{"compound": "a-HfO2 (6.7 OH/nm²)", "system": "reaction O-H* + HfCp(NMe2)3 → O-Hf(C5H5)(NMe2)2* + HNMe2 (HfCp(NMe2)3 = (cyclopentadienyl)tris(dimethylamido)hafnium) at a full inhibitor layer of 1-octanethiol (bound by OctSH + OH* → C8H17S* + H2O; 4.2 per nm²), less one molecule per cell,, supercell area of 1.19 nm²", "method": "r2SCAN+rVV10", "remark": "a surface atom is drawn up, over an unknown barrier; one patch of a glass that a learned potential made", "length of the reacting H–N bond in the transition-state structure [Å]": 1.29, "length of the reacting Hf–O bond in the transition-state structure [Å]": 3.90, "length of the reacting O–H bond in the transition-state structure [Å]": 1.25, "length of the reacting Hf–N bond in the transition-state structure [Å]": 2.18}
{"compound": "a-Si3N4 surface bearing 4.3 NH2 groups and 4.3 NH groups per nm²", "system": "reaction N-H* + Hf(NMe2)4 → N-Hf(NMe2)3* + HNMe2 (Hf(NMe2)4 = tetrakis(dimethylamido)hafnium) at a full inhibitor layer of 1,2-ethanedithiol (bound by ethanedithiol + NH2* → C2H5S2* + NH3; 3.4 per nm²), less one molecule per cell,, supercell area of 1.16 nm²", "method": "r2SCAN+rVV10", "remark": "one patch of a glass that a learned potential made; the reference layer relaxed to a lower form; the slab has a lower form", "d(H–N)_TS, shortest of 4 reacting pairs [Å]": 1.10, "longest of 4 reacting H–N distances in the TS geometry [Å]": 1.63, "reacting Hf-N distance at the transition state (shorter of two) [Å]": 2.22, "transition-state Hf-N distance of the reacting pairs, longer of the two [Å]": 2.65}